Computed values

* m-ZrO$_2$, (Sc$_\text{Zr}$ + Cl$_\text{O}$) complex, charge +1, spin 1/2, on the O site with 3 Zr at a mean 2.09 Å, about C1 symmetry, nucleus: Cl with 3 O at 2.40 to 2.73 Å, 1 Sc at 2.41 Å and 3 Zr at 2.54 to 3.09 Å, part of the defect, 2.4 Å from the atom with the most spin: DFT-HSE06 (remark: this charge is never the stable one; the sign means little, as η is near 1) ³⁵Cl NQCC -15.5 MHz, η 0.95